## indium gallium zinc oxide (P2/m), oxygen-site sulfur (S_O), with an ordered cation distribution, O site with local environment 1 Ga + 3 In, mean neighbour distance 2.15 Å, net spin moment 1 μB when the charge is +1 and 0 μB when it is 0, in a metastable geometry when it is +1
DD-r2SCAN results
remark: one charge is never the lowest (negative U); such values missed their lab check
relaxation energy in charge state +1, from the equilibrium geometry of charge state 0: 0.77 eV
Huang–Rhys factor on the q = +1 potential energy surface, starting from the q = 0 structure: 25
accepting-mode phonon energy ħΩ for charge state +1, along the +1/0 configuration coordinate: 24 meV
relaxation energy in charge state 0, from the equilibrium geometry of charge state +1: 1.12 eV
Huang–Rhys factor on the q = 0 potential energy surface, starting from the q = +1 structure: 34
accepting-mode phonon energy ħΩ for charge state 0, along the +1/0 configuration coordinate: 29 meV

## beta-Ga2O3 (C2/m), Cu on Ga's site, on the Ga site with 6 O neighbours at a mean 2.00 Å, net spin 2 μB at charge 0 and 1 μB at charge -1
DD-r2SCAN results
remark: such values missed their lab check
relaxation energy in charge state 0, from the equilibrium geometry of charge state -1: 1.04 eV
Huang–Rhys factor on the q = 0 potential energy surface, starting from the q = -1 structure: 20
accepting-mode phonon energy ħΩ for charge state 0, along the 0/-1 configuration coordinate: 47 meV
relaxation energy in charge state -1, from the equilibrium geometry of charge state 0: 1.10 eV
Huang–Rhys factor on the q = -1 potential energy surface, starting from the q = 0 structure: 22
accepting-mode phonon energy ħΩ for charge state -1, along the 0/-1 configuration coordinate: 43 meV

## monoclinic ZrO2 (P21/c), S on O's site, on the O site with 3 Zr neighbours at a mean 2.09 Å, net spin 0 μB at charge 0 and 1 μB at charge -1
DD-r2SCAN results
remark: from an extrapolated curve; such values missed their lab check
relaxation energy in charge state -1, from the equilibrium geometry of charge state 0: 0.70 eV
Huang–Rhys factor on the q = -1 potential energy surface, starting from the q = 0 structure: 15

## monoclinic hafnium(IV) oxide (P2₁/c), oxygen-site phosphorus (P_O), 3-fold Hf-coordinated O site, mean distance 2.08 Å, total magnetic moment 1 μB for q = 0 and 0 μB for q = -1
DFT-HSE06 results
remark: one charge is never the lowest (negative U); such values missed their lab check
relaxation energy in charge state 0, from the equilibrium geometry of charge state -1: 0.93 eV
Huang–Rhys factor on the q = 0 potential energy surface, starting from the q = -1 structure: 23
accepting-mode phonon energy ħΩ for charge state 0, along the 0/-1 configuration coordinate: 33 meV
relaxation energy in charge state -1, from the equilibrium geometry of charge state 0: 0.97 eV
Huang–Rhys factor on the q = -1 potential energy surface, starting from the q = 0 structure: 23
accepting-mode phonon energy ħΩ for charge state -1, along the 0/-1 configuration coordinate: 35 meV

## zincblende SiGe, silicon-site selenium (Se_Si), alloy with ordered site occupancy, spin-only moment 0 μ_B at charge state +2, 1 μ_B at charge state +1
DFT-r2SCAN results
remark: such values missed their lab check
relaxation energy in charge state +2, from the equilibrium geometry of charge state +1: 0.03 eV
Huang–Rhys factor on the q = +2 potential energy surface, starting from the q = +1 structure: 1.1
accepting-mode phonon energy ħΩ for charge state +2, along the +2/+1 configuration coordinate: 26 meV
relaxation energy in charge state +1, from the equilibrium geometry of charge state +2: 0.03 eV
Huang–Rhys factor on the q = +1 potential energy surface, starting from the q = +2 structure: 1.1
accepting-mode phonon energy ħΩ for charge state +1, along the +2/+1 configuration coordinate: 27 meV

## 4H-carborundum (P6₃mc), silicon-site nickel (Ni_Si), at a hexagonal (h) Si lattice site, total spin moment 2 μB in the 0 charge state and 3 μB in the -1 charge state
HISS results
remark: such values missed their lab check
relaxation energy in charge state 0, from the equilibrium geometry of charge state -1: 0.29 eV
Huang–Rhys factor on the q = 0 potential energy surface, starting from the q = -1 structure: 4.0
accepting-mode phonon energy ħΩ for charge state 0, along the 0/-1 configuration coordinate: 60 meV
relaxation energy in charge state -1, from the equilibrium geometry of charge state 0: 0.30 eV
Huang–Rhys factor on the q = -1 potential energy surface, starting from the q = 0 structure: 4.0
accepting-mode phonon energy ħΩ for charge state -1, along the 0/-1 configuration coordinate: 62 meV

## elemental silicon, substitutional magnesium (Mg_Si), total spin moment of 3 μB in the +1 charge state and 2 μB in the 0 charge state
DFT-HSE06 results
remark: the spin is unsure; such values missed their lab check
relaxation energy in charge state +1, from the equilibrium geometry of charge state 0: 0.13 eV
Huang–Rhys factor on the q = +1 potential energy surface, starting from the q = 0 structure: 5.3
accepting-mode phonon energy ħΩ for charge state +1, along the +1/0 configuration coordinate: 25 meV
relaxation energy in charge state 0, from the equilibrium geometry of charge state +1: 0.14 eV
Huang–Rhys factor on the q = 0 potential energy surface, starting from the q = +1 structure: 5.2
accepting-mode phonon energy ħΩ for charge state 0, along the +1/0 configuration coordinate: 27 meV

## alpha-aluminum(III) oxide, vacancy on the aluminum sublattice (V_Al), total spin moment of 1 μB in the -2 charge state and 0 μB in the -3 charge state
HISS results
remark: such values missed their lab check
relaxation energy in charge state -2, from the equilibrium geometry of charge state -3: 1.56 eV
Huang–Rhys factor on the q = -2 potential energy surface, starting from the q = -3 structure: 22
accepting-mode phonon energy ħΩ for charge state -2, along the -2/-3 configuration coordinate: 62 meV
relaxation energy in charge state -3, from the equilibrium geometry of charge state -2: 1.71 eV
Huang–Rhys factor on the q = -3 potential energy surface, starting from the q = -2 structure: 23
accepting-mode phonon energy ħΩ for charge state -3, along the -2/-3 configuration coordinate: 68 meV

## quartz (silicon(IV) oxide) (P3₂21), silicon-site phosphorus (P_Si), overall spin moment 1 μB when the defect charge is 0, 0 μB when it is -1, metastable arrangement when it is 0
DD-r2SCAN results
remark: one charge is never the lowest (negative U); such values missed their lab check
relaxation energy in charge state 0, from the equilibrium geometry of charge state -1: 3.93 eV
relaxation energy in charge state -1, from the equilibrium geometry of charge state 0: 2.59 eV

## zircon-type hafnium(IV) silicate, vacancy on the silicon sublattice (V_Si), overall spin moment 1 μB when the defect charge is -1, 2 μB when it is -2, metastable arrangement when it is -1
HISS results
remark: may be a broken-symmetry spin state; one charge is never the lowest (negative U); the spin is unsure; such values missed their lab check
relaxation energy in charge state -1, from the equilibrium geometry of charge state -2: 1.67 eV
Huang–Rhys factor on the q = -1 potential energy surface, starting from the q = -2 structure: 54
accepting-mode phonon energy ħΩ for charge state -1, along the -1/-2 configuration coordinate: 27 meV
relaxation energy in charge state -2, from the equilibrium geometry of charge state -1: 1.65 eV
Huang–Rhys factor on the q = -2 potential energy surface, starting from the q = -1 structure: 51
accepting-mode phonon energy ħΩ for charge state -2, along the -1/-2 configuration coordinate: 28 meV

## β-trisilicon tetranitride, interstitial rhodium atom (Rhᵢ), total spin moment of 1 μB in the +2 charge state and 2 μB in the +1 charge state
DFT-r2SCAN results
remark: from an extrapolated curve; such values missed their lab check
relaxation energy in charge state +2, from the equilibrium geometry of charge state +1: 0.74 eV
Huang–Rhys factor on the q = +2 potential energy surface, starting from the q = +1 structure: 12

## bixbyite diindium trioxide, vacancy on the indium sublattice (V_In), 6-fold O-coordinated In site, mean distance 2.19 Å, total magnetic moment 3 μB for q = +2 and 2 μB for q = +1
HISS results
remark: the same atoms are lower as another defect; the spin is unsure; such values missed their lab check
relaxation energy in charge state +2, from the equilibrium geometry of charge state +1: 1.19 eV
Huang–Rhys factor on the q = +2 potential energy surface, starting from the q = +1 structure: 37
accepting-mode phonon energy ħΩ for charge state +2, along the +2/+1 configuration coordinate: 29 meV
relaxation energy in charge state +1, from the equilibrium geometry of charge state +2: 1.26 eV
Huang–Rhys factor on the q = +1 potential energy surface, starting from the q = +2 structure: 36
accepting-mode phonon energy ħΩ for charge state +1, along the +2/+1 configuration coordinate: 32 meV

## gallium mononitride, gallium-site lithium (Li_Ga), total spin moment of 2 μB in the 0 charge state and 1 μB in the -1 charge state
DD-r2SCAN results
remark: from an extrapolated curve; such values missed their lab check
relaxation energy in charge state 0, from the equilibrium geometry of charge state -1: 0.57 eV
Huang–Rhys factor on the q = 0 potential energy surface, starting from the q = -1 structure: 14

## CuAu-I ordered InGaAs2 (P-4m2), As on In's site, net spin 0 μB at charge +2 and 1 μB at charge +1
HISS results
remark: such values missed their lab check
relaxation energy in charge state +2, from the equilibrium geometry of charge state +1: 0.19 eV
Huang–Rhys factor on the q = +2 potential energy surface, starting from the q = +1 structure: 10
accepting-mode phonon energy ħΩ for charge state +2, along the +2/+1 configuration coordinate: 18 meV
relaxation energy in charge state +1, from the equilibrium geometry of charge state +2: 0.20 eV
Huang–Rhys factor on the q = +1 potential energy surface, starting from the q = +2 structure: 11
accepting-mode phonon energy ħΩ for charge state +1, along the +2/+1 configuration coordinate: 18 meV

## hafnium zirconate (Pc), hafnium-site manganese (Mn_Hf), total spin moment of 4 μB in the -1 charge state and 5 μB in the -2 charge state
HISS results
remark: such values missed their lab check
relaxation energy in charge state -1, from the equilibrium geometry of charge state -2: 1.55 eV
Huang–Rhys factor on the q = -1 potential energy surface, starting from the q = -2 structure: 34
accepting-mode phonon energy ħΩ for charge state -1, along the -1/-2 configuration coordinate: 41 meV
relaxation energy in charge state -2, from the equilibrium geometry of charge state -1: 1.71 eV
Huang–Rhys factor on the q = -2 potential energy surface, starting from the q = -1 structure: 43
accepting-mode phonon energy ħΩ for charge state -2, along the -1/-2 configuration coordinate: 36 meV

## germanium, substitutional iron (Fe_Ge), total spin moment of 5 μB in the -1 charge state and 4 μB in the -2 charge state
DFT-r2SCAN results
remark: one charge would lose its carrier to a band; such values missed their lab check
relaxation energy in charge state -1, from the equilibrium geometry of charge state -2: 0.05 eV
Huang–Rhys factor on the q = -1 potential energy surface, starting from the q = -2 structure: 2.7
accepting-mode phonon energy ħΩ for charge state -1, along the -1/-2 configuration coordinate: 19 meV
relaxation energy in charge state -2, from the equilibrium geometry of charge state -1: 0.05 eV
Huang–Rhys factor on the q = -2 potential energy surface, starting from the q = -1 structure: 2.6
accepting-mode phonon energy ħΩ for charge state -2, along the -1/-2 configuration coordinate: 19 meV